Calculated properties

## gaseous Au(CNMe), name: (methyl isocyanide)gold
ωB97M-V without VV10//ωB97X-D3(BJ) results
remark: not checked against measurements
orientationally averaged static electronic polarizability: 11.8 Å3

## amorphous In-Ga-Zn oxide (In:Ga:Zn = 3:1:2), In atom (bonded to 5 O; 3.28 Å from the defect) at interstitial H (charge -1; as H on metal; nearest metals In at 1.8 Å, Ga at 2.2 Å, Zn at 2.3 Å, In at 3.1 Å and In at 3.3 Å)
r2SCAN results
remark: not checked against measurements; a learned potential made the glass; usually not the lowest form at this charge; without the cell's charged background, about 0.2 eV higher per unit of positive charge; with the core hole its sign may differ
initial-state In 1s binding energy relative to the average for indium in the defect-free film: 0.24 eV
In 1s binding energy shift without final-state effects, relative to the same atom in the absence of the defect: -0.11 eV

## hexagonal lanthanum sesquioxide, oxygen–lanthanum divacancy (V(O)–V(La)), charge-state-specific ground-state geometry
DD-r2SCAN results
remark: the pair may not be bound; not checked against measurements
relaxation volume in charge state -3 with the Fermi level at the valence band maximum: 16.2 Å3
relaxation volume in charge state -3 with the Fermi level at the conduction band minimum: 14.8 Å3
formation energy shift per percent of tensile biaxial (001) strain, q = -3, at EF = EV: -216 meV/%
strain derivative of the defect formation energy for uniaxial stress along [100] (tensile strain positive), charge state -3, EF at the VBM, minimum over defect orientations: -70 meV/%
maximum strain derivative of the defect formation energy over orientations, uniaxial tension along [100], charge state -3, Fermi level at the VBM: -23 meV/%

## reaction chain-C6* → CCCCC* + C* on Si-terminated IrSi(011) (axes b < a < c), chain-C6: a chain of bare carbon atoms
rev-vdW-DF2 results
remark: this method missed its lab check
barrier height from the adsorbed reactant to the transition state: 1.98 eV

## TiN(001)/m-ZrO2(010)/TiN(001) stack with 5.5 extra O atoms per nm², O atom (bonded to 1 Al at 1.85 Å and 3 Zr at 2.27 to 2.29 Å; bonded to the added Al; 4.4 Å into the monoclinic ZrO2(010) from the electrode's outer plane) at Al on Zr's site (3.4 Å into the monoclinic ZrO2(010) from the electrode's outer plane) in a stack
r2SCAN ΔSCF results
remark: atoms' shifts narrowly missed their lab check; one small model of the interface; includes a wider rearrangement of the stack; atoms move off their sites; the oxide's binding energies are probably too high
Fermi-level-referenced O 1s binding energy (calibrated with one measured line): 530.96 eV

## ordered Hf0.5Zr0.5O2 (P-1, No. 2), N-on-O substitution (N(O)), ordered alloy, 2i site coordinated by 1 Hf, 2 Zr and 1 O, mean distance 2.20 Å
DD-RSH-CAM results
remark: this method missed its lab check on levels
full width at half maximum of the emission band at 300 K for electron capture at charge 0: 0.68 eV

## transition state for the gas-phase ligand-exchange reaction Rh(CH2CHCH2)3 + Al(C2H5)3 → Rh(CH2CHCH2)2(C2H5) + Al(CH2CHCH2)(C2H5)2, singlet pathway, elementary step 1 of 2
ωB97X-D3(BJ) results
length of the Rh–C bond that is cleaved in the reaction: 2.31 Å
rhodium-carbon bond order from Mayer analysis for the bond that the reaction breaks: 0.64
length of the Al–C bond that is cleaved in the reaction: 2.08 Å
aluminum-carbon bond order from Mayer analysis for the bond that the reaction breaks: 0.67
Rh–C separation for the bond created by the reaction: 2.31 Å
Rh-C MBO (bond formed on reaction): 0.47

## InGaZnO4 in the amorphous phase, Zn atom (bonded to 3 O; 2.81 Å from the defect) at an O vacancy holding two H (charge +2; as one H on metal and a hydroxyl; the missing O was bonded to 2 Ga and 1 Zn; nearest metals Ga at 2.0 Å, Zn at 2.1 Å, Ga at 2.5 Å, Ga at 3.1 Å and In at 3.4 Å)
LAK on r2SCAN geometries results
remark: such values missed their lab check; a learned potential made the glass
⁶⁷Zn quadrupole coupling C_Q (eQV_zz/h): 52.9 MHz

## a-HfO2 with a surface OH coverage of 6.7 per nm², inhibitor layer of 3-hexyne (bound by hexyne + H* → C6H11*), 1.19 nm² supercell
HSE06-D3(BJ)//r2SCAN+rVV10 results
remark: r2SCAN+rVV10 missed its lab check on layers' densities and losses; one patch of a glass that a learned potential made; this layer may not form
reaction energy per added molecule from 0 to 0.8 per nm²: -2.01 eV
reaction energy per added molecule from 0.8 to 1.7 per nm²: -1.97 eV
reaction energy per added molecule from 1.7 to 2.5 per nm²: -1.81 eV
reaction energy per added molecule from 2.5 to 3.3 per nm²: -1.24 eV

## substrate-free brookite-type TiO2 film ((001) orientation, 6 cation layers), Miller indices referred to a 9.2 × 5.4 × 5.1 Å cell, 5 HF adsorbed per 50 Å² surface cell on each side
r2SCAN+rVV10 results
remark: not checked against measurements
E_surf (mean of both faces, relative to the crystal and free HF at 0 K): -1.1 J/m²
ΔE per adsorbed HF with respect to the clean film (negative when adsorption is favored): -1.562 eV

## Cu2O(100) (native Cu oxide model, 5.6 bridging OH/nm²) vs. a-SiO2 (4.1 OH/nm²), initial uptake of dicarbonyl(cyclopentadienyl)(ethyl)ruthenium with no inhibitor, precursor gas at 10 Pa
transition-state theory on optB88-vdW//r2SCAN+rVV10 (no better than guessing on published processes) results
remark: r2SCAN+rVV10 missed its lab check on sticking probabilities; first steps on ideal surfaces, not a film's selectivity; one patch of a glass that a learned potential made; the slab has a lower form; this approach missed its lab check on selectivity; uptake on SiO2 is rough; uptake on oxidised Cu may be too high
log10 of the uptake rate on oxidised Cu over that on SiO2 at 150 °C: -8.4
log10 of the uptake rate on oxidised Cu over that on SiO2 at 250 °C: -7.2
log10 of the uptake rate on oxidised Cu over that on SiO2 at 350 °C: -6.2

## SiFCH3(a) → SiCH3(a) + F(a) on the Ir(111) facet
rev-vdW-DF2 results
d(Si–F) at the transition state for the bond being cleaved: 2.45 Å
imaginary frequency of the transition state (magnitude, rigid slab): 181 cm^-1
net atomic Bader charges summed over the adsorbate in the transition state: 0.69 e
zero-point energy contribution to the forward activation barrier: -0.03 eV

## Si–Si bond cleavage by water in the Si cluster model SiH2(OH)-SiH2SiH3 in the aqueous phase, in pure water, 3 extra waters treated explicitly, associative pathway other than the most favorable one found
LC-ωPBE-D3(BJ)/SMD//B3LYP-D4 results
remark: this method missed its lab check
Gibbs energy of activation at 25 °C taken as the largest increase from the reactants or any preceding minimum: 111.1 kJ mol⁻¹

## perovskite-type SrTiO3, (001) film clamped to the lattice of BaSnO3, space group Ima2, pseudocubic axes a ≤ b
r2SCAN+rVV10 results
remark: not checked against measurements; the cell is polar, so this may be a frozen ferroelectric's response; omits the quantum motion that keeps real SrTiO3 non-polar
ionic polarisation using formal charges: 43.1 μC/cm²

## clean W(110) surface, reaction Hf(OiPr)4 → C12H27HfO4* + H* (by C-H scission; Hf(OiPr)4 = tetraisopropoxohafnium), 1.48 nm² supercell
rev-vdW-DF2//r2SCAN+rVV10 results
remark: r2SCAN+rVV10 missed its lab check on barriers
activation barrier relative to the adsorbed state: 0.62 eV
TS energy relative to separated reactants: -2.77 eV

## gaseous Hf(vinyl)(OMe)3, name: trimethoxo(vinyl)hafnium
binary-encounter-Bethe (BEB) theory on Hartree-Fock orbitals with an ωB97M-V threshold results
remark: not checked against measurements; Hartree-Fock's electronic state may differ from DFT's
rate coefficient for ionization by electron impact (Maxwell–Boltzmann distribution, k_BT_e = 2 eV): 4.4e-16 m³/s
rate coefficient for ionization by electron impact (Maxwell–Boltzmann distribution, k_BT_e = 3 eV): 3.7e-15 m³/s
rate coefficient for ionization by electron impact (Maxwell–Boltzmann distribution, k_BT_e = 5 eV): 2.5e-14 m³/s
rate coefficient for ionization by electron impact (Maxwell–Boltzmann distribution, k_BT_e = 10 eV): 1.4e-13 m³/s

## the gas-phase dissociative electron attachment e⁻ + TiCl4(NCMe) → TiCl4⁻ + MeCN, NCMe: acetonitrile
PBE0-D3(BJ)//ωB97X-D3(BJ) results
remark: not checked against measurements
reaction threshold energy from thermochemistry at 0 K: -2.44 eV

## diamond cubic Si (Fd-3m), Al on Si's site next to Sn on Si's site, in its lowest form at each charge
HSE06 results
remark: the pair may not be bound
CTL (0/-1) referenced to the valence band edge, cell volume changed hydrostatically by -1.5%: 0.208 eV
CTL (0/-1) referenced to the valence band edge, cell volume changed hydrostatically by +1.5%: 0.212 eV
charge transition level ε(0/-1) relative to the VBM at -2% biaxial strain in the (001) plane, most favorable defect orientation: 0.161 eV
charge transition level ε(0/-1) relative to the VBM at +2% biaxial strain in the (001) plane, most favorable defect orientation: 0.081 eV
ε(0/-1) − E_VBM for the lowest-energy orientation under [110] uniaxial stress at -1% strain: 0.174 eV
ε(0/-1) − E_VBM for the lowest-energy orientation under [110] uniaxial stress at +1% strain: 0.197 eV

## bimolecular gas-phase insertion step SiCl2 + WOF4 → WO(SiCl2F)F3
transition-state theory with Eckart tunneling on ωB97M-V//ωB97X-D3(BJ) results
remark: this method missed its lab check on rates; overstated, as the saddle lies below the reactants; may be far slower at low pressure
log10(k∞/cm³ molecule⁻¹ s⁻¹) at 100 °C: -13.7
log10(k∞/cm³ molecule⁻¹ s⁻¹) at 200 °C: -13.9
log10(k∞/cm³ molecule⁻¹ s⁻¹) at 300 °C: -14.0
log10(k∞/cm³ molecule⁻¹ s⁻¹) at 400 °C: -14.1

## elementary step Ti(NH2)Br* → TiBr* + NH2* on TiN(100) with mixed N/Ti termination
rev-vdW-DF2 results
remark: this method puts whole depositions too far uphill
reaction energy relative to isolated adsorbed species, without coadsorbate interactions: 1.94 eV

## O vacancy near the amorphous Al2O3/β-Ga2O3(-201) interface, z = 0.7 Å into a-Al2O3 (z = 0 at interface 2), bonding neighbors: 2 Al, 2 Ga
r2SCAN results
remark: one site in one model; a lower structure may be missing; the same calculation in HSE06 missed its lab check
effective electron correlation energy, U_eff, of the defect in charge state +1: -0.09 eV

## OH-terminated α-cristobalite SiO2(101) bearing 4.9 single Si–OH groups per square nanometer, W atom (in Cl3HOW; bonded to O and 3 Cl, and to 2 O of the surface) of the adsorbed product of the step O-WCl4* + H2O → O-WCl3(OH)* + HCl (earlier: WCl5 binds at O-H and loses Cl as HCl), coverage = 0.61/nm2
HSE06 ΔSCF on r2SCAN+rVV10 geometries results
remark: its lab check passed, but had no case like this; its calibration, in a metal, may not carry over; the product may have lower forms; about the mean of a spin-split line; functionals disagree widely; less sure for a transition metal in a compound
tungsten 4f7/2 ionisation energy referred to the adsorbate-free surface's vacuum level after calibration against a single measured line: 41.78 eV

## dissociation of adsorbed Hf(NH2)Cl3 into adsorbed Hf(NH)Cl3 and H on the Hf/N-terminated HfN(100) surface
r2SCAN+rVV10//rev-vdW-DF2 results
remark: the same calculation in rev-vdW-DF2 missed its lab check; the program warned about an electronic state
barrier height from the adsorbed reactant to the transition state: 1.40 eV

## bare RuAl (110) substrate, surface Al atom (bonded to 6 Ru and 4 Al, and to Cl of the adsorbate; level with the adsorbate-free surface's top heavy atom) beside reacted SiH2Cl2 (split into ClSi (on Ru), 2 × H (on Ru) and Cl (on Al and Ru)), coverage = 1.00/nm2
PBEsol ΔSCF on r2SCAN+rVV10 geometries results
remark: its lab check passed, but had no case like this; its calibration, in a metal, may not carry over; other products may be lower
Al 2p3/2 XPS peak position on a Fermi-referenced binding-energy scale calibrated with one measured line: 72.64 eV